Crystal; Symmetry; System; Method; Remark; Result
4H-SiC; P6₃mc, hexagonal; complex formed by a substitutional vanadium impurity at the Si site and a C monovacancy, C(h) and Si(h) sites, total moment 0 μB at q = -1 and 1 μB at q = -2, metastable geometry at q = -2; DD-r2SCAN; -; "configuration coordinate displacement ΔQ for the -1/-2 transition 0.78 amu^½ Å; maximum atomic displacement between charge states -1 and -2 0.08 Å"
wurtzite AlN; P6₃mc, hexagonal; complex formed by a substitutional Zn impurity at the Al site and a N monovacancy, net spin moment: 1 μB for charge -1, 0 μB for charge -2; HISS; -; "configuration coordinate displacement ΔQ for the -1/-2 transition 1.75 amu^½ Å; maximum atomic displacement between charge states -1 and -2 0.15 Å"
diamond cubic Si; Fd3̄m, cubic; complex formed by substitutional C and a Co interstitial, net spin moment: 2 μB for charge +1, 1 μB for charge 0; HISS; the pair isn't bound at some charges; "configuration coordinate displacement ΔQ for the +1/0 transition 2.42 amu^½ Å; maximum atomic displacement between charge states +1 and 0 0.18 Å"
low quartz (SiO₂); -; complex formed by a substitutional C impurity at the O site and a Li interstitial, total magnetic moment 1 μB for q = +2 and 2 μB for q = +1, metastable configuration at q = +1; HSE; "one charge is never the lowest (negative U); the pair isn't bound at some charges"; "configuration coordinate displacement ΔQ for the +2/+1 transition 8.85 amu^½ Å; maximum atomic displacement between charge states +2 and +1 1.05 Å"